| Formula | Space group | System | Theory | Remark | Result |
|---|---|---|---|---|---|
| RhNi5Cu6 | P2/m | Fe substituting for Ni (next to 8 Cu and 4 Ni), 1 in 10 | GGA-PBEsol | - | density of states within about 0.4 eV of the Fermi level 1.257 states/eV per atom; spin polarisation near the Fermi level -24.17 %; net spin moment of the cell 6.162 μB; largest spin moment on one atom 2.927 μB |
| Co2RhAg2Al5 | Amm2 | - | vdW-DF3-opt1 | - | density of states within about 0.4 eV of the Fermi level 0.353 states/eV per atom |
| Co2CuSi2 | P4/mbm | - | v2-sregTM | - | density of states within about 0.4 eV of the Fermi level 0.337 states/eV per atom |
| Fe2CoAl4 | I4/mmm | - | r2SCAN+rVV10 | doubtful: the average over energy may be far from the value at the Fermi level itself, and can even change the other way | density of states within about 0.4 eV of the Fermi level 0.696 states/eV per atom |
| ordered Sn0.1Si0.4Ge0.5 | R3m | neutral lithium interstitial defect, cell size N_atoms = 30 | HISS | doubtful | density of states within about 0.4 eV of the Fermi level 0.181 states/eV per atom |
| Sc2SbSe | R-3m | tantalum on the scandium site, 1/14 substitution | N12 | - | density of states within about 0.4 eV of the Fermi level 0.464 states/eV per atom |
| HfCo2P2 | P-3m1 | neutral Co vacancy, 30-atom cell | HSE | - | density of states within about 0.4 eV of the Fermi level 0.446 states/eV per atom |
| Ni2Al | Pnma | - | r2SCAN+rVV10 | - | density of states within about 0.4 eV of the Fermi level 0.600 states/eV per atom |
| PtAu3In2 | C2/m | - | HISS | - | density of states within about 0.4 eV of the Fermi level 0.254 states/eV per atom |
| tetragonal SrCuO2 | - | cerium on the strontium site, 1/8 substitution | GGA-PBEsol | doubtful | density of states within about 0.4 eV of the Fermi level 0.238 states/eV per atom |
| SnTe5 | Cmcm | - | r2SCAN+rVV10 | - | density of states within about 0.4 eV of the Fermi level 0.595 states/eV per atom |
| Ag4Cu | I4/mmm | gold on the silver site (next to 8 Ag and 4 Cu), 1/20 substitution | r²SCAN | - | density of states within about 0.4 eV of the Fermi level 0.252 states/eV per atom |
| Y2Pt3CuGa4 | P-4m2 | neutral platinum antisite on the gallium site (site 3 of 3), cell size N_atoms = 30 | HSE12s | - | density of states within about 0.4 eV of the Fermi level 0.425 states/eV per atom |
| SrAuZn2Ga | I4mm | neutral gallium self-interstitial, cell size N_atoms = 25 | DFT-LDA | - | density of states within about 0.4 eV of the Fermi level 0.388 states/eV per atom |
| V3Cr4 | R-3 | manganese on the chromium site (next to 8 Cr), 1/16 substitution | r²SCAN | - | density of states within about 0.4 eV of the Fermi level 0.794 states/eV per atom |
| hexagonal ZrO | - | - | DFT-LDA | - | density of states within about 0.4 eV of the Fermi level 0.117 states/eV per atom |
| HfNiAl5 | P4/mmm | neutral nickel self-interstitial, cell size N_atoms = 28 | HSE | - | density of states within about 0.4 eV of the Fermi level 0.295 states/eV per atom |
| LaMo2Si2C | P4/mmm | tin on the silicon site, 1/8 substitution | OFR2 | - | density of states within about 0.4 eV of the Fermi level 0.529 states/eV per atom |
| Zr2TiN2 | C2/m | - | r²SCAN | - | density of states within about 0.4 eV of the Fermi level 0.414 states/eV per atom |
| ScHf2Pt2 | P4/mbm | neutral hafnium antisite on the scandium site, cell size N_atoms = 30 | GGA-PBEsol | - | density of states within about 0.4 eV of the Fermi level 0.915 states/eV per atom |
| AgAl2Te4 | P-42m | neutral tellurium self-interstitial, cell size N_atoms = 28 | HSE03 | - | density of states within about 0.4 eV of the Fermi level 0.287 states/eV per atom |
| Cr8Co | I4/mmm | - | r²SCAN | - | density of states within about 0.4 eV of the Fermi level 0.790 states/eV per atom; spin polarisation near the Fermi level 14.52 %; largest spin moment on one atom 1.720 μB |
| Au7Al5 | C2/m | thallium on the aluminum site (12-fold site), 1/15 substitution | HSE | - | density of states within about 0.4 eV of the Fermi level 0.233 states/eV per atom |
| L21 NbCo2Al | - | indium on the niobium site, 1/8 substitution | GGA-PBEsol | - | density of states within about 0.4 eV of the Fermi level 0.563 states/eV per atom; spin polarisation near the Fermi level 12.12 %; net spin moment of the cell 13.77 μB; largest spin moment on one atom 0.955 μB |
| Zr2PdAl3 | R-3m | Y substituting for Zr, 1 in 8 | DFT-LDA | - | density of states within about 0.4 eV of the Fermi level 0.851 states/eV per atom |
| orthorhombic Cu2GeSe3 | - | cadmium on the germanium site, 1/5 substitution | HSE | - | density of states within about 0.4 eV of the Fermi level 0.233 states/eV per atom |
| Y6Pd4MgGa | I4/mmm | - | r²SCAN | - | density of states within about 0.4 eV of the Fermi level 0.617 states/eV per atom; energy of mixing from Y3Pd2Mg and Y3Pd2Ga in the P4/mmm structure 1.64 meV/atom |
| Ti3CAsN | P-3m1 | - | HISS | - | density of states within about 0.4 eV of the Fermi level 0.256 states/eV per atom |
| La2RuSi | R3m | - | r2SCAN+SOC | doubtful: the average over energy may be far from the value at the Fermi level itself, and can even change the other way | density of states within about 0.4 eV of the Fermi level 0.995 states/eV per atom |
| UCuAs2 | P4/nmm | silver on the copper site, 1/8 substitution | DFT-LDA | - | density of states within about 0.4 eV of the Fermi level 1.646 states/eV per atom; spin polarisation near the Fermi level 72.62 %; net spin moment of the cell 17.09 μB; largest spin moment on one atom 1.861 μB |
| Cu2GeTe3 | Imm2 | cadmium on the copper site, 10% Cd doping | r2SCAN+D3(BJ)-ATM+SOC | - | density of states within about 0.4 eV of the Fermi level 0.197 states/eV per atom |
| LaAl2Si2 | Fmmm | - | HSE12s+SOC | - | density of states within about 0.4 eV of the Fermi level 0.457 states/eV per atom |